Computed values

IrCl(CO)3 adsorbed on Si-precovered Ir(111) with 7.8 Si atoms per nm², in-plane cell area 1.03 nm² by rev-vdW-DF2 (remark: a bond is so stretched that an adsorbate may be little more than its pieces; it may split as it lands) -> shortest bond from adsorbate Ir to surface Si 2.42 Å, shortest bond from adsorbate Ir to surface Ir 2.88 Å, shortest bond from adsorbate C to surface Ir 1.93 Å, shortest bond from adsorbate C to surface Si 2.00 Å, shortest bond from adsorbate O to surface Si 1.75 Å, shortest bond from adsorbate Cl to surface Si 2.13 Å